Simulation summary

| Crystal | Case | Method | Remark | IR intensity per cell with the field normal to the surface [km/mol] |
|---|---|---|---|---|
| β-Si3N4(0001) surface terminated with 6.0 NH2 and 6.0 NH per nm² | band of the N-H stretch of weakly hydrogen-bonded NH bonded to two Si (one mode per cell) at the reacting site after the step Ru(dmbd)(CO)3 → Ru(dmbd)(CO)2* + CO (dmbd = 2,3-dimethylbutadiene), cell covering 1.5 square nanometres | rev-vdW-DF2 | not checked against measurements; the product may have lower forms | 5.1 |
| Si(100)-(2×1):H,NH2 (one of each per dimer, NH2 at the same end of every dimer in a row) | band of the N-C stretch of CH2 bonded to C and N (mixed with the C-C stretch of CH3 bonded to C; wag of NH2 bonded to Hf and Si; the lower in wavenumber of 2 such; one mode per cell) at the reacting site after the step N-H* + Hf(NEtMe)4 → N-Hf(NEtMe)3* + HNEtMe, cell covering 1.2 square nanometres | DFT (PBEsol) | not checked against measurements; the product may have lower forms | 10 |
| α-cristobalite SiO2(101) with 4.9 single silanols per nm² | band of the O-H stretch of weakly hydrogen-bonded OH bonded to Si (the lower in wavenumber of 2 such; one mode per cell) at the reacting site before the step O-H* + Si(nPr)Cl3 → O-SiCl3* + C3H8, 1.6 nm² cell | DFT (PBEsol) | not checked against measurements | 15 |